| crystal | symmetry | case | expt. | method | theoretical energy gap [eV] |
|---|---|---|---|---|---|
| C6H4S4 | P-1 | P = 2 GPa | - | DD-r2SCANH | 3.08 |
| CdIn4Se7 | C2/c | on the lattice of CdGa4Se7 | - | evGW0@r2SCAN | 1.43 |
| MoN | F-43m | - | MoN (phase not stated): band gap 0 eV (a metal, no gap) | PBEsol | 0.00 |
| GeSb2Te4 | I-4m2 | - | - | LAK | 0.00 |
| RbLiGeF6 | P312 | (11-20)-plane biaxial strain: +3%, cell clamped out of plane | - | HSE06 | 8.46 |
| PtTiGeSi | P4mm | - | - | MVS | 0.00 |
| Mo2CoPtAl8 | R3 | under biaxial strain of -1.5% in the (10-10) plane | - | MVS | 0.00 |
| InSbS2 | R3m | under biaxial strain of +0.75% in the (0001) plane | - | HSE06 | 0.83 |
| CsAg2TlSe2 | P-3m1 | - | - | TPSSh | 0.79 |
| hcp Cu | P63/mmc | (0001)-plane biaxial strain: +4.5%, cell clamped out of plane | unstrained Cu (Fm-3m): band gap 0 eV (a metal, no gap) | HSE06 | 0.00 |
| ordered Si2.5Sn1.5C | Cm | +1% [010] uniaxial strain | - | r2SCAN | 0.00 |
| RuPt4NiSi4 | Amm2 | - | - | HSE06 | 0.00 |
| VCu | P4/mmm | in the VPt lattice | - | HSE06 | 0.00 |
| ordered Ti2Sn0.5Si0.5C | P-6m2 | under uniaxial strain of +1% in the [11-20] direction, other dimensions fixed | - | r2SCAN+D3(BJ)-ATM | 0.00 |
| Zn2CuGaSe4 | Fmm2 | - | - | r2SCAN+rVV10 | 1.01 |
| Co2PtNiN | P4/mmm | P = 10 GPa | - | M06-SX | 0.00 |